First-principles data

r2SCAN+rVV10 run on non-crystalline Na2Si2O5, reaction Na-O + H2 → Na-H + H-O of one molecule with one Na-O bond, at one 2.41 Å bond picked for a low transition state, with the attacked Na bonded to 4 O, and the leaving O to 1 Si and 4 Na at angles of 76°, 89°, 112° and 137° to the bond, in the product (remark: a learned potential made the glass; other bonds change too) finished: internuclear distance r between the attacked sodium and the leaving oxygen = 3.20 Å, Na···H separation of the attacked centre and the guest molecule's attacking atom = 2.12 Å, r(attacking H···transferred H) = 3.64 Å, r(leaving O···transferred H) = 0.97 Å
CCSD(T)//ωB97X-D3(BJ) run on gas-phase dissociative electron attachment e⁻ + GaMe2Ph → GaMe2 + Ph⁻ (remark: not checked against measurements) finished: E_th (thermochemical, 0 K) = 2.73 eV
PBEsol ΔSCF on r2SCAN geometries run on Mo(110)/a-Al2O3/Mo(110) stack with 6.2 extra O atoms per nm², O atom (bonded to 1 Al at 1.78 Å, 2 Mo at 2.02 to 2.15 Å and 1 La at 2.35 Å; bonded to the added La; 1.4 Å outside the electrode's outer plane) at La on Mo's site (0.6 Å outside the electrode's outer plane) in a stack (remark: atoms' shifts narrowly missed their lab check; one small model of the interface; the stack has a lower, rebuilt form) finished: XPS binding-energy shift of O 1s from the same atom's defect-free value = -0.10 eV, O 1s core-level shift in the initial-state approximation, with respect to the same atom in the absence of the defect = -0.35 eV, final-state relaxation contribution to the O 1s BE shift vs. the same atom with no defect = 0.25 eV
hybrid DFT (HSE06) run on N on O's site with added H near the interface of amorphous HfO2 on amorphous InGaZn4O7, 0.5 Å into the amorphous InGaZn4O7 from interface 1 (remark: one site in one model; the passivant doesn't stay bonded at the defect; a nearby site is lower; a lower state of another sort isn't counted; includes a wider rearrangement of the stack; its depth differs with its charge; this method missed its lab check) finished: thermodynamic charge-state transition energy (+6/+4) measured from the valence band top of amorphous InGaZn4O7 = 1.39 eV
optB88-vdW//rev-vdW-DF2 run on RhH(PF3)4 on CO/Rh(111) at a precoverage of 5.7 CO/nm², 1.57 nm² cell (remark: the same calculation in rev-vdW-DF2 missed its lab check on clean surfaces; it binds differently on the clean surface) finished: E_ads − E_ads(clean surface), positive if weaker = -0.04 eV
DD-r2SCAN run on α-quartz SiO2, substitutional Sn on the Si site adjacent to interstitial F, in its lowest form at each charge (remark: not checked against measurements) finished: relaxation volume in charge state 0 = 33.1 Å³
RPBE on rescaled r2SCAN geometries run on HfN (hafnium nitride) (space group Fm-3m, no. 225), Cl bound to the Hf vacancy, Cl next to 6 N and 4 Hf (remark: not checked against measurements; the small cell strains the interstitial, raising its energy) finished: interstitial Cl–vacancy binding energy without zero-point correction (positive = attractive) = 3.56 eV, Cl–vacancy binding energy (relative to interstitial Cl, positive for attraction, with r2SCAN ZPE correction) = 3.58 eV
HSE06 on r2SCAN geometries run on rhombohedral InGaZnO4 (R3m) with As substituting for 11.1% of the Zn (1.4×10²¹ dopants per cm³), crystal with Ga and Zn in separate layers, periodic array of neutral dopants, at the undoped r2SCAN lattice, site symmetry 1, no spin-orbit coupling (remark: not checked against measurements; another form is close in energy, and other methods may prefer it; the valence band edge is ill-defined) finished: calculated band centre of the second-lowest impurity band in the band gap above the VBM = 1.16 eV, calculated bottom of the second-lowest impurity band in the gap above the valence band edge = 0.96 eV, calculated top of the second-lowest impurity band in the gap above the valence band edge = 1.21 eV, filling of the second-lowest dopant-induced band in the gap = 100 %, As projection of the second impurity band up from the bottom of the gap = 22 %, As neighbor projection of the second-lowest in-gap impurity band = 59 %
r2SCAN on r2SCAN+rVV10 geometries run on hydroxylated monoclinic HfO2(-111), with 2.3 terminal OH and 2.3 bridging OH per nm², C atom (in C12H30N4W; bonded to 3 H and C; 4.7 Å above the adsorbate-free surface's top heavy atom; one of 3 alike) of reacted W(NtBu)2(NMe2)2 (turned into C12H31N4OW (with OH from the slab, on Hf and O)), coverage 0.57 per nm² (remark: other products may be lower) finished: net Bader charge of the carbon atom in the ground state = 0.00 e, Bader charge of C with the core hole (hole charge included) = -1.09 e, core-hole-induced increase in the adsorbate's Bader electron count (overestimates CT) = 0.16, initial-state ΔBE(C 1s) range across like atoms (max − min) = 0.11 eV
HISS run on an O vacancy with added F near the interface of amorphous Al2O3 on amorphous SiO2, 2.1 Å into the amorphous Al2O3 from interface 1 (remark: one site in one model; a metastable level in HSE06; includes a wider rearrangement of the stack; the same calculation in HSE06 missed its lab check) finished: thermodynamic charge-state transition energy (0/-1) measured from the valence band top of amorphous Al2O3 = 5.05 eV
DFT (r2SCAN) run on Cu (space group Fm-3m, no. 225), Co-Cl complex formed by replacing two Cu atoms with one Co and one Cl, 108-site supercell, 3.60 Å apart, on lattice sites 3.57 Å apart, sharing 4 host neighbours finished: closest Cl-Cu contact = 2.61 Å, off-centre shift of chlorine relative to its lattice site = 0.01 Å
DFT (r2SCAN) run on amorphous In-Ga-Zn oxide (In:Ga:Zn = 1:3:2), O atom (bonded to 1 In and 2 Ga; 3.78 Å from the defect) at interstitial H (charge -1; as a hydroxyl; nearest metals Zn at 2.3 Å, Zn at 2.4 Å, Ga at 2.6 Å, In at 2.6 Å and In at 3.0 Å) (remark: not checked against measurements; a learned potential made the glass; metals trap two of the electrons, and in HSE06 such forms are almost never as stable as charge +1; without the cell's charged background, about 0.2 eV higher per unit of positive charge; with the core hole its sign may differ) finished: initial-state contribution to the O 1s binding energy shift from the average over O atoms in the defect-free film = -0.20 eV, initial-state chemical shift of the O 1s XPS binding energy from the same atom's defect-free value = -0.03 eV
DFT (r2SCAN) run on amorphous indium gallium zinc oxide with an atomic ratio of In:Ga:Zn = 4:1:1, In atom (bonded to 6 O; 3.70 Å from the defect) at an O vacancy with one H 4.2 Å away (charge -1; as H on metal; the missing O was bonded to 1 In and 2 Ga; the metals nearest to the vacant site are Zn at 1.7 Å, In at 1.8 Å, In at 2.3 Å, In at 2.4 Å and Ga at 3.5 Å) (remark: not checked against measurements; a learned potential made the glass; metals trap two of the electrons, and in HSE06 such forms are almost never as stable as charge +1; without the cell's charged background, about 0.2 eV higher per unit of positive charge; with the core hole its sign may differ) finished: initial-state contribution to the In 1s binding energy shift from the average over In atoms in the defect-free film = 0.08 eV, initial-state chemical shift of the In 1s XPS binding energy from the same atom's defect-free value = -0.06 eV
DFT (r2SCAN) run on amorphous indium gallium zinc oxide with an atomic ratio of In:Ga:Zn = 1:2:1, O atom (bonded to 1 Ga and 2 Zn; 2.93 Å from the defect) at an O vacancy holding two H (charge +2; as one H on metal and a hydroxyl; the missing O was bonded to 1 In, 1 Ga and 1 Zn; nearest metals Zn at 1.9 Å, Ga at 2.1 Å, In at 2.9 Å, Ga at 3.3 Å and Ga at 3.3 Å) (remark: not checked against measurements; a learned potential made the glass; without the cell's charged background, about 0.2 eV higher per unit of positive charge; with the core hole its sign may differ) finished: initial-state contribution to the O 1s binding energy shift from the average over O atoms in the defect-free film = 0.05 eV, initial-state chemical shift of the O 1s XPS binding energy from the same atom's defect-free value = 0.41 eV
r2SCAN+rVV10 run on Ca- and W-codoped o-HfO2 (Pca2₁), Ca at 3.12% and W at 3.12% of the cation sublattice, stress-free, one quasi-random Hf30CaWO64 cell, uniform polarization reversal with oxygen crossing the cation planes, through Pbcm (remark: this method missed its lab check; real films switch at far lower fields) finished: forward intrinsic coercive field (maximum-slope estimate from the switching path) = 18.7 MV/cm, intrinsic coercive field for backward switching, from the steepest slope of the energy path = 19.6 MV/cm
HSE06-D3(BJ)//r2SCAN+rVV10 with a ωB97M-V cluster correction run on (111) surface of silicon with every outermost atom terminated by a single hydrogen atom, etch step (*Si)3SiH + Br(g) → (*Si)3Si• + HBr(g) (Br• taking H), 1.15 nm² cell (remark: r2SCAN+rVV10 missed its lab check on barriers; a barrierless path may exist; semilocal DFT tends to lower or remove radicals' barriers; the product is barely a minimum; the saddle may be that of another motion) finished: reverse barrier from the adsorbed products = 0.00 eV, overall energy barrier (largest increase from any state to a subsequent one, including desorption) = 0.14 eV
HSE06 (relaxed in HSE06) run on Cl on O's site in amorphous In-Ga-Zn oxide (In:Ga:Zn = 1:1:4), at an O site originally bonded to Ga at 1.82 Å, Zn at 1.90 Å, Zn at 1.94 Å (remark: a learned potential made the glass; not checked against measurements; one site in one model) finished: Fermi level, counted upwards from the conduction band minimum, at which the ion takes two electrons and parts into a neutral O vacancy and a distant ion (charge +1) = 0.52 eV
HSE06 on r2SCAN geometries run on amorphous oxide of In and Ga in the atomic ratio 1:5, Ga atom (bonded to 5 O; to 4 O without the defect; 2.48 Å from the defect) at interstitial H (charge -1; as a hydroxyl; nearest metals Ga at 2.5 Å, Ga at 2.6 Å, Ga at 2.8 Å, Ga at 3.0 Å and Ga at 3.2 Å) (remark: such values missed their lab check; a learned potential made the glass; metals trap two of the electrons, and in HSE06 such forms are almost never as stable as charge +1; includes a lasting rearrangement of the glass; the sign means little, as η is near 1) finished: ⁷¹Ga quadrupolar coupling constant C_Q = -11.0 MHz
DFT (r2SCAN) run on Si2N2O (space group Cmc2_1, no. 36), substitutional Sb on the Si site, net spin 1 μB at charge 0 and 0 μB at charge -1 (remark: such values missed their lab check) finished: luminescence band width at 0 K for capture of an electron by the defect with charge 0 = 0.56 eV, spectral width of the emission at T = 0 K (h⁺ capture, initial q = -1) = 0.55 eV
PBE0-D3(BJ)//ωB97X-D3(BJ) run on Ru(CH2CHCH2)2 + H2O → RuH(CH2CHCH2)2(OH) (gas phase, oxidative addition) (remark: the same calculation in ωB97M-V missed its lab check on transition metals' reaction enthalpies) finished: 298 K reaction enthalpy = -33.3 kJ/mol
hybrid DFT (HSE06) run on HfZrO4 (hafnium zirconium oxide) (space group Pc, no. 7), substitutional Mg on the Hf site adjacent to interstitial H, net spin 1 μB at charge -2 and 0 μB at charge -3 (remark: one charge is never the lowest (negative U); the pair isn't bound at some charges; such values missed their lab check) finished: structural relaxation energy of the q = -2 state from the atomic positions of the q = -3 state = 2.35 eV
PBEsol ΔSCF on HSE06 geometries run on model 4 of SiO2 on polar 4H-SiC surfaces, C atom (bonded to 1 C at 1.65 Å and 3 Si at 1.91 to 1.94 Å; 1.3 Å from the defect's centre; 1.3 Å into the 4H-SiC from the interface at the Si face (0001) of 4H-SiC) at a regular C-C bond with added O (charge 0; 0.5 Å into the 4H-SiC from the interface at the Si face (0001) of 4H-SiC) in a stack (remark: atoms' shifts narrowly missed their lab check; one small model of the interface; a bond of the stack has broken; the named bond stays whole, and another breaks) finished: XPS binding-energy shift of C 1s from the same atom's defect-free value = -0.07 eV, C 1s core-level shift in the initial-state approximation, with respect to the same atom in the absence of the defect = -0.05 eV, final-state relaxation contribution to the C 1s BE shift vs. the same atom with no defect = -0.02 eV
PBEsol on r2SCAN geometries run on Ru-site Pd in amorphous Ru72B28, mean over sites (remark: not checked against measurements; a learned potential made the glass) finished: substitutional defect formation energy (bulk Pd and bulk Ru reservoirs) = 0.27 eV
r2SCAN+rVV10 run on Li-In co-doped wurtzite ZnO with 25% Li and 25% In on the cation sites, stress-free, one quasi-random Zn24Li12In12O48 cell, uniform polarization reversal through the layered hexagonal structure finished: mean anion displacement between the two polarization states, relative to the cations = 1.046 Å, effective anion charge averaged over the switching path = -1.98 e
ωB97M-V/SMD//B3LYP-D4 with no outer waters run on aqueous conversion of [Cr(C2H4NO2)2(H2O)2]⁺ (octahedral, quartet, ligand bound by 2 amine N and 2 carboxyl O) to [Cr(C2H4NO2)(C2H5NO2)(OH)(H2O)2]⁺ (octahedral, quartet, ligand bound by 1 amine N and 2 carboxyl O, protonated at amine N), balanced by liquid water; ligand, in any protonation state: glycinate (remark: not checked against measurements) finished: change in standard Gibbs free energy at 25 °C = 28.5 kJ/mol
r2SCAN on HSE06 geometries run on AlN (aluminum nitride), substitutional Y on the Al site adjacent to substitutional Zn on the Al site, charge +1, spin 1, about C1 symmetry, nucleus: Al with 4 N at 1.87 to 1.91 Å, 4.34 Å from the atom with the most spin (remark: the isotropic part lacks core polarization) finished: ²⁷Al isotropic hyperfine coupling constant = -10.6 MHz, ²⁷Al dipolar hyperfine coupling b (A_∥ = a_iso + 2b) = 0.45 MHz
rev-vdW-DF2 run on β-Si3N4(0001) with 6.0 NH2 and 6.0 NH per nm², band of the N-H stretch of hydrogen-bonded NH2 bonded to Hf and Si (the lower in wavenumber of 2 such; one mode per cell) at the reacting site before the step N-H* + N-Hf(NH2)3* → (N)2Hf(NH2)2* + NH3 (earlier: HfCl4 binds at N-H and loses Cl as HCl, then NH3 replaces the grafted group's Cl with NH2, releasing HCl (three times)), 1.5 nm² cell (remark: such values missed their lab check in r2SCAN+rVV10) finished: harmonic vibrational frequency = 3143 cm^-1
r2SCAN on HSE06 geometries run on GaN (gallium nitride), interstitial Rh, charge +2, spin 1/2, about Cs symmetry, nucleus: Rh with 6 N at 2.15 to 2.41 Å and 6 Ga at 2.29 to 2.72 Å, part of the defect and with the most spin finished: ∫(ρ↑ − ρ↓) dV over the atom's Voronoi cell = 0.651 electrons
optB86b-vdW on r2SCAN geometries run on ZrC (space group Fm-3m), Bi on Zr's site (remark: not checked against measurements) finished: heat of solution of bismuth (references: bulk Bi and bulk Zr) = 7.71 eV
hybrid DFT (HSE06) run on cubic Y2O3, substitutional Zr on the Y site, on the Y site with 6 O neighbours at a mean 2.28 Å, net spin 1 μB at charge 0 and 0 μB at charge -1, in a metastable form at charge 0 (remark: such values missed their lab check) finished: structural relaxation energy of the q = 0 state from the atomic positions of the q = -1 state = 1.16 eV, Huang–Rhys factor on the q = 0 potential energy surface, starting from the q = -1 structure = 33, effective vibrational energy ħΩ of the charge 0 state along the 0/-1 configuration coordinate = 30 meV, structural relaxation energy of the q = -1 state from the atomic positions of the q = 0 state = 0.96 eV, Huang–Rhys factor on the q = -1 potential energy surface, starting from the q = 0 structure = 30, effective vibrational energy ħΩ of the charge -1 state along the 0/-1 configuration coordinate = 26 meV
r2SCAN+rVV10//rev-vdW-DF2 run on the reaction IrF* → Ir* + F* on Si-terminated IrSi(011) (axes b < a < c) precovered with 5.1 F per nm², 1.57 nm² cell (remark: the same calculation in rev-vdW-DF2 missed its lab check on clean surfaces' barriers; the surface itself rearranges) finished: E_TS − E_IS, with the adsorbed reactant as initial state = 0.51 eV
DFT (PBEsol) run on polar orthorhombic (Pca21) Hf0.25Zr0.75O2 with Sr on 6.25% of the cation sites and compensating vacancies on 3.12% of the O sites, stress-free, one quasi-random Zr23Hf7Sr2O62 cell, uniform polarization reversal with oxygen crossing the cation planes, through Pbcm (remark: the same calculation in r2SCAN+rVV10 missed its lab check; real films switch at far lower fields) finished: forward intrinsic coercive field (maximum-slope estimate from the switching path) = 16.5 MV/cm, intrinsic coercive field for backward switching, from the steepest slope of the energy path = 16.5 MV/cm